First-principles data

Within HSE06, a complex of O-site N and O-site N (N(O)–N(O)) in bixbyite indium sesquioxide (space group Ia-3, cubic) (charge +2, spin 1, about C2 symmetry, nucleus: In with 6 O at 2.12 to 2.23 Å, 4.83 Å from the atom with the most spin, mean of 2 alike) (remark: the isotropic part lacks core polarization) is found to have a ¹¹⁵In isotropic hyperfine constant of 5.60 MHz and an axial component of the ¹¹⁵In hyperfine tensor, (A∥ − a_iso)/2 of 0.52 MHz.